Computed values

RPBE predicts that the Al-decorated Σ9 (221)[1-10] symmetric tilt grain boundary in bcc Mo (solute concentration per unit boundary area: 1.12 nm⁻²) (remark: the same calculation in r2SCAN missed its lab check) has a segregation energy from its most stable site in bulk Mo (negative if bound) (most stable site) of -0.48 eV.